LaFe4Ge6 (I-42m) / r²SCAN / average La Bader charge 1.47 e / average Fe Bader charge -0.03 e / average Ge Bader charge -0.23 e
AlGaRuCo (F4̄3m) / r²SCAN / C11 312 GPa / C12 123 GPa / C44 126 GPa
Pd₄Mg₃Y (P4/mmm) / r²SCAN / 4d-projected electron count per Y site in the occupied bands 2.2 / barycentre of the filled part of the Y 4d band referenced to the Fermi energy -2.83 eV / 4d-projected electron count per Pd site in the occupied bands 9.5 / barycentre of the filled part of the Pd 4d band referenced to the Fermi energy -3.30 eV
IrNiCa₂O₆ (C2/m) / r²SCAN / average nickel spin moment with its induced spin polarisation included 1.84 μB / average iridium spin moment with its induced spin polarisation included 2.7 μB
CdSrGeS₄ (Ama2) / r2SCAN+rVV10 / mean atoms-in-molecules (AIM) basin volume for Sr 19.1 Å³ / mean atoms-in-molecules (AIM) basin volume for Cd 19.6 Å³ / mean atoms-in-molecules (AIM) basin volume for Ge 12.3 Å³ / mean atoms-in-molecules (AIM) basin volume for S 29.5 Å³
Sc3O2S2 (C2/m) / r²SCAN / absorptive part of the interband relative permittivity at 0.5 eV 13 / absorptive part of the interband relative permittivity at 0.75 eV 6.3 / absorptive part of the interband relative permittivity at 1 eV 6.2 / absorptive part of the interband relative permittivity at 1.25 eV 3.8 / absorptive part of the interband relative permittivity at 1.5 eV 3.1 / absorptive part of the interband relative permittivity at 2 eV 1.8
C18H13N5 (P-1) / r2SCAN + spin-orbit coupling / VB spin splitting 0.00 meV / k-linear spin-splitting coefficient of the valence band 0.00 eV Å / spin splitting of the conduction band 0.00 meV / k-linear conduction-band spin-splitting coefficient 0.00 eV Å
AuAg₂Pd (P4/mmm) / r²SCAN / C11 161 GPa / C12 123 GPa / C13 119 GPa / C33 161 GPa / C44 50.4 GPa / C66 50.9 GPa
PaPbCl₆ (C2/m) / r2SCAN+rVV10 / 3p-projected electron count per Cl site in the occupied bands 5.3 / Cl 3p-band center vs. VBM (occupied states) -4.04 eV
RuWV₂ (P4/mmm) / r²SCAN / C11 468 GPa / C12 178 GPa / C13 162 GPa / C33 472 GPa / C44 94.6 GPa / C66 96.3 GPa
Ir₂Ni₅Fe₂ (C2/m) / r²SCAN / formation energy per atom -0.02 eV per atom
IrNiCoV (Pmmm), 193Ir Mössbauer parameters / r²SCAN / isomeric shift of iridium referred to Ir metal 1.46 mm/s
BiPt₁₀La (Pmmm) / r²SCAN / plasma energy ħω_p 4.10 eV / r.m.s. Fermi speed 4.20 ×10⁵ m/s / bulk resistivity × electron mean free path 13.1 ×10⁻¹⁶ Ω m² / ħω_p,min 3.59 eV / max. plasma freq. 4.88 eV / figure of merit ρλ along the optimal transport axis 9.21 ×10⁻¹⁶ Ω m²
IrRhCa₂N₂ (Pmmm) / r²SCAN / C44 40.2 GPa / C55 37.2 GPa / C66 31.4 GPa
LaZr2 (Cmcm) / r²SCAN / absorptive part of the interband relative permittivity at 0.5 eV 117 / absorptive part of the interband relative permittivity at 0.75 eV 78 / absorptive part of the interband relative permittivity at 1 eV 56 / absorptive part of the interband relative permittivity at 1.25 eV 47 / absorptive part of the interband relative permittivity at 1.5 eV 38 / absorptive part of the interband relative permittivity at 2 eV 26
Cu₂Ir₂Ce₃Si₄ (Immm) / r²SCAN / maximum ρλ over the transport axes 60.7 ×10⁻¹⁶ Ω m²
A-site-ordered perovskite Fe₄Cu₃YO₁₂ / r2SCAN+U / magnetization M 0.00 μ_B/atom
CdCa₂SrBr₈ (P2/m) / HSE / calculated electronic band gap 4.45 eV
C14H9Cl2N (P-1) / r2SCAN+rVV10 / modulus of rigidity (G) 4.3 GPa / Young's modulus of elasticity 11.6 GPa / Poisson's ratio ν 0.34 / D_calc 1.58 g/cm3 / bulk modulus B 11.8 GPa / elastic anisotropy (universal index) 4.7
SnCd₂Rb₃F₉ (P3̄m1) / r²SCAN / energy offset between the first and second valence bands 2.87 eV
CuCaGe₃ (I4mm) / r²SCAN / maximum ρλ over the transport axes 62.3 ×10⁻¹⁶ Ω m²
RhNi₄Sc (F4̄3m) / r²SCAN / Re(ε) at 633 nm -5.6 / ε″(633 nm) 23
TiV5W6 (Immm) / r²SCAN / calculated electronic band gap 0.00 eV
ThRb₂Cl₄F₂ (C2/m) / r2SCAN+rVV10 / minimum Th–F interatomic distance 2.15 angstrom / minimum Th–Cl interatomic distance 2.73 angstrom / minimum Rb–F interatomic distance 2.80 angstrom